Au5Cu3 in I4mm, tetragonal, at p = 4 GPa; MACE-MPA-0 (machine-learned potential); cell volume per atom: 15.5 Å3/atom
Ag2AlZn5 in I4/mmm, tetragonal, starting from the I4/mmm structure; PBEsol; cell volume per atom: 14.9 Å3/atom
zinc metagermanate ilmenite, biaxial ε_∥ = -0.75%, (11-20) plane; PBEsol; cell volume per atom: 9.8 Å3/atom
Al2CuTi2 in I4mm, tetragonal; EAM (force field) (remark: doubtful: it relaxed to a cell whose proportions differ from the given one's by over 8%); cell volume per atom: 16.3 Å3/atom
Al2Fe2Ir2TiZr in P-4m2, tetragonal; PBEsol; cell volume per atom: 13.8 Å3/atom
BaIrO6Ta in P312, trigonal; LDA; cell volume per atom: 14.8 Å3/atom
La4Y2C3Se3 in C2/m; r2SCAN+SOC; cell volume per atom: 23.3 Å3/atom
Co6TaW in Pmm2, orthorhombic; PBEsol; cell volume per atom: 11.4 Å3/atom